DFT results

At the a collision-limit estimate on PBE0-D3(BJ) level, the gas-phase reaction B(SiH3)Cl2 → B(SiH3)Cl + Cl (remark: not checked against measurements) shows a log10 of the upper limit to the high-pressure-limit rate constant (s⁻¹) at 200 °C of -37.2, a log10 of the upper limit to the high-pressure-limit rate constant (s⁻¹) at 300 °C of -27.8 and a log10 of the upper limit to the high-pressure-limit rate constant (s⁻¹) at 400 °C of -21.2.
At the a collision-limit estimate on ωB97M(2)//PBE0-D3(BJ) level, the gas-phase reaction Ga(vinyl)Cl2 → GaCl2 + vinyl (remark: not checked against measurements) shows a log10 of the upper limit to the high-pressure-limit rate constant (s⁻¹) at 200 °C of -20.0, a log10 of the upper limit to the high-pressure-limit rate constant (s⁻¹) at 300 °C of -13.2 and a log10 of the upper limit to the high-pressure-limit rate constant (s⁻¹) at 400 °C of -8.4.
At the a collision-limit estimate on ωB97M-V//PBE0-D3(BJ) level, the gas-phase reaction [MoH4]2 → 2 MoH4 (remark: not checked against measurements; spin-contaminated) shows a log10 of the upper limit to the high-pressure-limit rate constant (s⁻¹) at 200 °C of -4.4, a log10 of the upper limit to the high-pressure-limit rate constant (s⁻¹) at 300 °C of -0.8 and a log10 of the upper limit to the high-pressure-limit rate constant (s⁻¹) at 400 °C of 1.7.
According to a collision-limit estimate on ωB97M(2)//PBE0-D3(BJ), the gas-phase reaction La(vinyl)3 → La(vinyl)2 + vinyl (remark: not checked against measurements) has a log10 of the upper limit to the high-pressure-limit rate constant (s⁻¹) at 200 °C of -17.6, a log10 of the upper limit to the high-pressure-limit rate constant (s⁻¹) at 300 °C of -11.3 and a log10 of the upper limit to the high-pressure-limit rate constant (s⁻¹) at 400 °C of -6.8.
At the a collision-limit estimate on ωB97M-V//PBE0-D3(BJ) level, the gas-phase reaction Cu(acac)(NH3) → Cu(acac) + NH3 (acac: acetylacetonato) (remark: not checked against measurements) shows a log10 of the upper limit to the high-pressure-limit rate constant (s⁻¹) at 200 °C of 4.6, a log10 of the upper limit to the high-pressure-limit rate constant (s⁻¹) at 300 °C of 6.7 and a log10 of the upper limit to the high-pressure-limit rate constant (s⁻¹) at 400 °C of 8.2.
At the a collision-limit estimate on ωB97M-V//PBE0-D3(BJ) level, the gas-phase reaction [CdBr2]2 → 2 CdBr2 (remark: not checked against measurements) shows a log10 of the upper limit to the high-pressure-limit rate constant (s⁻¹) at 200 °C of 6.6, a log10 of the upper limit to the high-pressure-limit rate constant (s⁻¹) at 300 °C of 8.3 and a log10 of the upper limit to the high-pressure-limit rate constant (s⁻¹) at 400 °C of 9.5.
At the a collision-limit estimate on ωB97M(2)//PBE0-D3(BJ) level, the gas-phase reaction YCp2(vinyl) → YCp2 + vinyl (remark: not checked against measurements) shows a log10 of the upper limit to the high-pressure-limit rate constant (s⁻¹) at 200 °C of -18.8, a log10 of the upper limit to the high-pressure-limit rate constant (s⁻¹) at 300 °C of -12.3 and a log10 of the upper limit to the high-pressure-limit rate constant (s⁻¹) at 400 °C of -7.6.
At the a collision-limit estimate on CCSD(T)//PBE0-D3(BJ) level, the gas-phase reaction BH2(OiPr) → BH2 + OiPr (remark: not checked against measurements) shows a log10 of the upper limit to the high-pressure-limit rate constant (s⁻¹) at 200 °C of -46.6, a log10 of the upper limit to the high-pressure-limit rate constant (s⁻¹) at 300 °C of -35.2 and a log10 of the upper limit to the high-pressure-limit rate constant (s⁻¹) at 400 °C of -27.1.
At the a collision-limit estimate on ωB97M-V//PBE0-D3(BJ) level, the gas-phase reaction Si(nPr)(OMe)3 → Si(OMe)3 + nPr (remark: not checked against measurements) shows a log10 of the upper limit to the high-pressure-limit rate constant (s⁻¹) at 200 °C of -23.8, a log10 of the upper limit to the high-pressure-limit rate constant (s⁻¹) at 300 °C of -16.1 and a log10 of the upper limit to the high-pressure-limit rate constant (s⁻¹) at 400 °C of -10.7.
At the a collision-limit estimate on CCSD(T)//PBE0-D3(BJ) level, the gas-phase reaction SnF3Cl → SnF2Cl + F (remark: not checked against measurements) shows a log10 of the upper limit to the high-pressure-limit rate constant (s⁻¹) at 200 °C of -32.2, a log10 of the upper limit to the high-pressure-limit rate constant (s⁻¹) at 300 °C of -23.5 and a log10 of the upper limit to the high-pressure-limit rate constant (s⁻¹) at 400 °C of -17.4.
According to a collision-limit estimate on ωB97M(2)//PBE0-D3(BJ), the gas-phase reaction Ir(Me-amd)3 → Ir(Me-amd)2 + Me-amd (Me-amd: N,N'-dimethylacetamidinato) (remark: not checked against measurements) has a log10 of the upper limit to the high-pressure-limit rate constant (s⁻¹) at 200 °C of -11.6, a log10 of the upper limit to the high-pressure-limit rate constant (s⁻¹) at 300 °C of -6.0 and a log10 of the upper limit to the high-pressure-limit rate constant (s⁻¹) at 400 °C of -2.1.
According to a collision-limit estimate on PBE0-D3(BJ), the gas-phase reaction WCl2(OH)4 → WCl2(OH)3 + OH (remark: not checked against measurements) has a log10 of the upper limit to the high-pressure-limit rate constant (s⁻¹) at 200 °C of -14.6, a log10 of the upper limit to the high-pressure-limit rate constant (s⁻¹) at 300 °C of -8.8 and a log10 of the upper limit to the high-pressure-limit rate constant (s⁻¹) at 400 °C of -4.8.
At the a collision-limit estimate on r2SCAN-D4//PBE0-D3(BJ) level, the gas-phase reaction GeMe2(OH)2 → GeMe(OH)2 + Me (remark: not checked against measurements) shows a log10 of the upper limit to the high-pressure-limit rate constant (s⁻¹) at 200 °C of -15.0, a log10 of the upper limit to the high-pressure-limit rate constant (s⁻¹) at 300 °C of -9.1 and a log10 of the upper limit to the high-pressure-limit rate constant (s⁻¹) at 400 °C of -5.0.
According to a collision-limit estimate on PBE0-D3(BJ), the gas-phase reaction BMe2(OEt) → BMe2 + OEt (remark: not checked against measurements) has a log10 of the upper limit to the high-pressure-limit rate constant (s⁻¹) at 200 °C of -39.7, a log10 of the upper limit to the high-pressure-limit rate constant (s⁻¹) at 300 °C of -29.2 and a log10 of the upper limit to the high-pressure-limit rate constant (s⁻¹) at 400 °C of -21.8.
At the a collision-limit estimate on ωB97M-V//PBE0-D3(BJ) level, the gas-phase reaction BMe2(NH2) → BMe(NH2) + Me (remark: not checked against measurements) shows a log10 of the upper limit to the high-pressure-limit rate constant (s⁻¹) at 200 °C of -29.9, a log10 of the upper limit to the high-pressure-limit rate constant (s⁻¹) at 300 °C of -21.4 and a log10 of the upper limit to the high-pressure-limit rate constant (s⁻¹) at 400 °C of -15.4.
At the a collision-limit estimate on ωB97M-V//PBE0-D3(BJ) level, the gas-phase reaction InHEt2 → InEt2 + H (remark: not checked against measurements) shows a log10 of the upper limit to the high-pressure-limit rate constant (s⁻¹) at 200 °C of -16.3, a log10 of the upper limit to the high-pressure-limit rate constant (s⁻¹) at 300 °C of -10.6 and a log10 of the upper limit to the high-pressure-limit rate constant (s⁻¹) at 400 °C of -6.5.
According to a collision-limit estimate on ωB97M(2)//PBE0-D3(BJ), the gas-phase reaction InH2(NMe2) → InH(NMe2) + H (remark: not checked against measurements) has a log10 of the upper limit to the high-pressure-limit rate constant (s⁻¹) at 200 °C of -16.4, a log10 of the upper limit to the high-pressure-limit rate constant (s⁻¹) at 300 °C of -10.6 and a log10 of the upper limit to the high-pressure-limit rate constant (s⁻¹) at 400 °C of -6.5.
According to a collision-limit estimate on ωB97M(2)//PBE0-D3(BJ), the gas-phase reaction Ga(guan) → Ga + guan (guan: N,N'-diisopropyl-2-dimethylamidoguanidinato) (remark: not checked against measurements) has a log10 of the upper limit to the high-pressure-limit rate constant (s⁻¹) at 200 °C of -23.5, a log10 of the upper limit to the high-pressure-limit rate constant (s⁻¹) at 300 °C of -16.4 and a log10 of the upper limit to the high-pressure-limit rate constant (s⁻¹) at 400 °C of -11.4.
At the a collision-limit estimate on r2SCAN-D4//PBE0-D3(BJ) level, the gas-phase reaction GaH → Ga + H (remark: not checked against measurements) shows a log10 of the upper limit to the high-pressure-limit rate constant (s⁻¹) at 200 °C of -14.6, a log10 of the upper limit to the high-pressure-limit rate constant (s⁻¹) at 300 °C of -9.4 and a log10 of the upper limit to the high-pressure-limit rate constant (s⁻¹) at 400 °C of -5.7.
At the a collision-limit estimate on PBE0-D3(BJ) level, the gas-phase reaction RuCp(SiH3)(CO)2 → RuCp(CO)2 + SiH3 (remark: not checked against measurements) shows a log10 of the upper limit to the high-pressure-limit rate constant (s⁻¹) at 200 °C of -14.1, a log10 of the upper limit to the high-pressure-limit rate constant (s⁻¹) at 300 °C of -8.4 and a log10 of the upper limit to the high-pressure-limit rate constant (s⁻¹) at 400 °C of -4.3.
At the a collision-limit estimate on r2SCAN-D4//PBE0-D3(BJ) level, the gas-phase reaction GaMe2(GeH3) → GaMe2 + GeH3 (remark: not checked against measurements) shows a log10 of the upper limit to the high-pressure-limit rate constant (s⁻¹) at 200 °C of -12.7, a log10 of the upper limit to the high-pressure-limit rate constant (s⁻¹) at 300 °C of -7.6 and a log10 of the upper limit to the high-pressure-limit rate constant (s⁻¹) at 400 °C of -4.0.
According to a collision-limit estimate on r2SCAN-D4//PBE0-D3(BJ), the gas-phase reaction Al(NH2)2(NMe2) → Al(NH2)(NMe2) + NH2 (remark: not checked against measurements) has a log10 of the upper limit to the high-pressure-limit rate constant (s⁻¹) at 200 °C of -28.1, a log10 of the upper limit to the high-pressure-limit rate constant (s⁻¹) at 300 °C of -20.0 and a log10 of the upper limit to the high-pressure-limit rate constant (s⁻¹) at 400 °C of -14.4.
According to a collision-limit estimate on ωB97M(2)//PBE0-D3(BJ), the gas-phase reaction Ti(SiH3)(NMe2)3 → Ti(SiH3)(NMe2)2 + NMe2 (remark: not checked against measurements) has a log10 of the upper limit to the high-pressure-limit rate constant (s⁻¹) at 200 °C of -19.7, a log10 of the upper limit to the high-pressure-limit rate constant (s⁻¹) at 300 °C of -12.6 and a log10 of the upper limit to the high-pressure-limit rate constant (s⁻¹) at 400 °C of -7.6.
According to a collision-limit estimate on ωB97M(2)//PBE0-D3(BJ), the gas-phase reaction BCl3(PMe3) → BCl3 + PMe3 (remark: not checked against measurements) has a log10 of the upper limit to the high-pressure-limit rate constant (s⁻¹) at 200 °C of 5.1, a log10 of the upper limit to the high-pressure-limit rate constant (s⁻¹) at 300 °C of 7.4 and a log10 of the upper limit to the high-pressure-limit rate constant (s⁻¹) at 400 °C of 9.0.
According to a collision-limit estimate on CCSD(T)//PBE0-D3(BJ), the gas-phase reaction TeH(OEt) → TeH + OEt (remark: not checked against measurements; spin-orbit coupling is treated only roughly) has a log10 of the upper limit to the high-pressure-limit rate constant (s⁻¹) at 200 °C of -4.9, a log10 of the upper limit to the high-pressure-limit rate constant (s⁻¹) at 300 °C of -1.0 and a log10 of the upper limit to the high-pressure-limit rate constant (s⁻¹) at 400 °C of 1.8.
At the a collision-limit estimate on ωB97M-V//PBE0-D3(BJ) level, the gas-phase reaction HfCl3(NMe2) → HfCl3 + NMe2 (remark: not checked against measurements) shows a log10 of the upper limit to the high-pressure-limit rate constant (s⁻¹) at 200 °C of -25.0, a log10 of the upper limit to the high-pressure-limit rate constant (s⁻¹) at 300 °C of -17.3 and a log10 of the upper limit to the high-pressure-limit rate constant (s⁻¹) at 400 °C of -12.0.
At the a collision-limit estimate on CCSD(T)//PBE0-D3(BJ) level, the gas-phase reaction InF3(NH3) → InF3 + NH3 (remark: not checked against measurements) shows a log10 of the upper limit to the high-pressure-limit rate constant (s⁻¹) at 200 °C of 1.5, a log10 of the upper limit to the high-pressure-limit rate constant (s⁻¹) at 300 °C of 4.2 and a log10 of the upper limit to the high-pressure-limit rate constant (s⁻¹) at 400 °C of 6.1.
According to a collision-limit estimate on PBE0-D3(BJ), the gas-phase reaction SbMe2(nPr) → SbMe2 + nPr (remark: not checked against measurements) has a log10 of the upper limit to the high-pressure-limit rate constant (s⁻¹) at 200 °C of -5.8, a log10 of the upper limit to the high-pressure-limit rate constant (s⁻¹) at 300 °C of -1.3 and a log10 of the upper limit to the high-pressure-limit rate constant (s⁻¹) at 400 °C of 1.8.
According to a collision-limit estimate on ωB97M(2)//PBE0-D3(BJ), the gas-phase reaction SeH(CF3) → SeH + CF3 (remark: not checked against measurements) has a log10 of the upper limit to the high-pressure-limit rate constant (s⁻¹) at 200 °C of -12.5, a log10 of the upper limit to the high-pressure-limit rate constant (s⁻¹) at 300 °C of -7.3 and a log10 of the upper limit to the high-pressure-limit rate constant (s⁻¹) at 400 °C of -3.7.
At the a collision-limit estimate on ωB97M-V//PBE0-D3(BJ) level, the gas-phase reaction TaF2 → TaF + F (remark: not checked against measurements; a ground state's spin is unsure; spin-orbit coupling is treated only roughly) shows a log10 of the upper limit to the high-pressure-limit rate constant (s⁻¹) at 200 °C of -54.3, a log10 of the upper limit to the high-pressure-limit rate constant (s⁻¹) at 300 °C of -42.0 and a log10 of the upper limit to the high-pressure-limit rate constant (s⁻¹) at 400 °C of -33.4.
At the a collision-limit estimate on ωB97M(2)//PBE0-D3(BJ) level, the gas-phase reaction PtCl → Pt + Cl (remark: not checked against measurements; spin-orbit coupling is treated only roughly; a ground state's spin is unsure; the program warned about an electronic state) shows a log10 of the upper limit to the high-pressure-limit rate constant (s⁻¹) at 200 °C of -17.3, a log10 of the upper limit to the high-pressure-limit rate constant (s⁻¹) at 300 °C of -11.6 and a log10 of the upper limit to the high-pressure-limit rate constant (s⁻¹) at 400 °C of -7.7.
According to a collision-limit estimate on ωB97M-V//PBE0-D3(BJ), the gas-phase reaction SnMe3(iPr) → SnMe3 + iPr (remark: not checked against measurements) has a log10 of the upper limit to the high-pressure-limit rate constant (s⁻¹) at 200 °C of -9.0, a log10 of the upper limit to the high-pressure-limit rate constant (s⁻¹) at 300 °C of -4.0 and a log10 of the upper limit to the high-pressure-limit rate constant (s⁻¹) at 400 °C of -0.5.